InGa3As4 [I-42m] (at 1.5 GPa) was studied in CHGNet 0.3.0 (machine-learned potential) (remark: without LO-TO splitting), where its highest Γ-point phonon frequency equals 163 1/cm. chalcopyrite CdSiAs2 [I-42d] (+1% biaxial strain in the (100) plane) was studied in HISS, where its lowest zone-center optical phonon frequency (negative if imaginary) equals 59.40 1/cm.